Simulation summary

r²SCAN+rVV10 predicts that the band of the bend of SiH bonded to three Si (2 modes per cell) at the reacting site after the step SiH2Cl2(g) → SiHCl2* + H* (at the two atoms of one dimer (bare Si and bare Si)) on clean Si(001)-2×1 (2.4 nm² cell) (remark: the product may have lower forms) has an intensity-weighted band center in the harmonic approximation of 618 cm-1 and an ω_harm (D in place of H) of 462 cm-1.